First-principles data

Crystal & Symmetry & System & Functional & Remark & Result \\
\hline
HfCu2Si2 & I4/mmm & - & r2SCAN-L & - & near-Fermi-level density of states (DOS, window half-width ≈ 0.4 eV) 0.275 states/eV per atom \\
titanium vanadium nickel silicide TiV2NiSi2 & R-3m, no. 166 & neutral Ni-site vacancy, 24-atom simulation cell & optB88-vdW & - & near-Fermi-level density of states (DOS, window half-width ≈ 0.4 eV) 1.079 states/eV per atom \\
PuO2 & Fm-3m & neutral O vacancy, 24-atom cell & DFT (PBEsol) & doubtful & near-Fermi-level density of states (DOS, window half-width ≈ 0.4 eV) 1.272 states/eV per atom; spin polarisation of the electronic states near the Fermi level 100 % \\
Ca3Pd2 & P4/mbm & neutral N interstitial, 30-atom cell & HSE12 & - & near-Fermi-level density of states (DOS, window half-width ≈ 0.4 eV) 0.310 states/eV per atom \\
zirconium copper phosphide Zr4CuP & P4/mcc, no. 124 & neutral Cu-site vacancy, 24-atom simulation cell & r2SCAN meta-GGA & - & near-Fermi-level density of states (DOS, window half-width ≈ 0.4 eV) 0.831 states/eV per atom \\
Pd8Ga2Ge & Immm & - & r2SCAN+SOC & - & near-Fermi-level density of states (DOS, window half-width ≈ 0.4 eV) 0.404 states/eV per atom \\
GaAlNAs & Cm, no. 8 & Pb at the Ga position (next to 3 N), 1 of 9 replaced & HSE06 hybrid DFT & - & near-Fermi-level density of states (DOS, window half-width ≈ 0.4 eV) 0.121 states/eV per atom \\
scandium indium bismuth oxide ScInBiO2 & I4mm, no. 107 & - & DFT-LDA & - & near-Fermi-level density of states (DOS, window half-width ≈ 0.4 eV) 0.213 states/eV per atom; energy relative to the composition-weighted average of Sc2BiO2 and In2BiO2 in their I4/mmm forms 10.40 meV/atom \\